{"formula": "WGe2", "sg": "Fddd, #70", "xc": "HSE06", "D(E) averaged from about 0.2 eV below to about 0.2 eV above EF [states/eV per atom]": 0.343}
{"formula": "HfAl2", "sg": "Cmmm, #65", "xc": "LDA", "D(E) averaged from about 0.2 eV below to about 0.2 eV above EF [states/eV per atom]": 0.330}
{"formula": "Cu5In", "sg": "C2/m, #12", "case": "+3% (001) biaxial strain", "xc": "mTASK", "D(E) averaged from about 0.2 eV below to about 0.2 eV above EF [states/eV per atom]": 0.281}
{"formula": "Y3MoRu4", "sg": "P4/mmm, #123", "xc": "HSE06", "D(E) averaged from about 0.2 eV below to about 0.2 eV above EF [states/eV per atom]": 0.384}
{"formula": "NiPtAl2", "sg": "P4/mmm, #123", "case": "+0.8% strain applied along the [001] axis", "xc": "LDA", "D(E) averaged from about 0.2 eV below to about 0.2 eV above EF [states/eV per atom]": 0.425, "mean carrier speed at the Fermi energy [10⁵ m/s]": 6.465}
{"formula": "RhRuAl2", "sg": "Fm-3m, #225", "xc": "r2SCAN", "D(E) averaged from about 0.2 eV below to about 0.2 eV above EF [states/eV per atom]": 0.255, "mean carrier speed at the Fermi energy [10⁵ m/s]": 8.998, "G_Hill [GPa]": 133.6, "Young's modulus (Voigt–Reuss–Hill average) [GPa]": 333.7, "C11 [GPa]": 406.3, "C12 [GPa]": 129.4}
{"formula": "α-Ta2C", "case": "applied [11-20]–[1-100] shear of +2.4%", "xc": "LDA (VWN)", "D(E) averaged from about 0.2 eV below to about 0.2 eV above EF [states/eV per atom]": 0.250}
{"formula": "CuAlTe2", "sg": "R3m, #160", "case": "+4.5% strain applied along the [1-100] axis", "xc": "rev-vdW-DF2", "D(E) averaged from about 0.2 eV below to about 0.2 eV above EF [states/eV per atom]": 0.121, "E_strain [meV per atom]": 8.625, "applied uniaxial stress (σ > 0 for tension) [GPa]": 2.289}
{"formula": "C15 NbCr2", "sg": "Fd-3m, #227", "case": "+0.5% (001) biaxial strain", "xc": "HISS", "D(E) averaged from about 0.2 eV below to about 0.2 eV above EF [states/eV per atom]": 0.487, "E_strain [meV per atom]": -0.282, "mean in-plane stress (negative in compression) [GPa]": -1.677}
{"formula": "In4NPAs2", "sg": "R3m, #160", "xc": "LDA", "D(E) averaged from about 0.2 eV below to about 0.2 eV above EF [states/eV per atom]": 0.098}
{"formula": "LaOsGe3", "sg": "I4mm, #107", "xc": "r2SCAN", "D(E) averaged from about 0.2 eV below to about 0.2 eV above EF [states/eV per atom]": 0.372, "free-carrier plasma energy averaged over all directions [eV]": 3.752, "ab-plane unscreened plasma frequency [eV]": 3.251, "Drude plasma energy ħω_p along the c axis [eV]": 4.594, "bulk resistivity × MFP, directional mean [10⁻¹⁶ Ω m²]": 19.66, "basal-plane resistivity scaling figure of merit (ρ0λ) [10⁻¹⁶ Ω m²]": 25.72}
{"formula": "Ti3NbCu2", "sg": "P4/mmm, #123", "xc": "LDA", "D(E) averaged from about 0.2 eV below to about 0.2 eV above EF [states/eV per atom]": 1.470}
{"formula": "Ta2PtCu3", "sg": "R-3m, #166", "xc": "optB88-vdW", "D(E) averaged from about 0.2 eV below to about 0.2 eV above EF [states/eV per atom]": 1.109}
{"formula": "Co2FeAl", "sg": "P4/mmm, #123", "xc": "HSE06", "D(E) averaged from about 0.2 eV below to about 0.2 eV above EF [states/eV per atom]": 0.221, "spin polarization near EF [%]": -0.61, "G_Hill [GPa]": 115.2, "Young's modulus (Voigt–Reuss–Hill average) [GPa]": 273.4, "C11 [GPa]": 315.2, "C12 [GPa]": 26.93}
{"formula": "PdAgSn4", "sg": "P4/mmm", "xc": "r2SCAN+SOC", "D(E) averaged from about 0.2 eV below to about 0.2 eV above EF [states/eV per atom]": 0.397}
{"formula": "NbMoCN", "sg": "R3m, #160", "xc": "r2SCAN", "D(E) averaged from about 0.2 eV below to about 0.2 eV above EF [states/eV per atom]": 0.369, "mean carrier speed at the Fermi energy [10⁵ m/s]": 5.362}